Compound & Symmetry & Method & Remark & Highest optical phonon frequency at Γ [cm-1] \\
\hline
half-Heusler LaPtBi & F$\bar{4}$3m & DFT (PBEsol) & without LO-TO splitting & 135 \\